DFT results

| crystal | space group | system | theory | result |
|---|---|---|---|---|
| orthorhombic Sr$_{2}$CdSbP | Cmc2$_{1}$ | - | hybrid DFT (HSE06) | calculated band gap 1.03 eV |
| calcite-type VBO$_{3}$ | - | start: r²SCAN | spin-polarised G0W0 from r²SCAN | margin from the conduction edge up to the lowest empty d level by G0W0 from r2SCAN 0.00 eV |